Compound & Symmetry & Method & E$_f$ [eV atom⁻¹] \\
\hline
SrZn2O3 & Immm & hybrid DFT (HSE06) & -1.90 \\
Ca$_2$Pd$_3$As & No. 166 & RPA@r²SCAN & -0.78 \\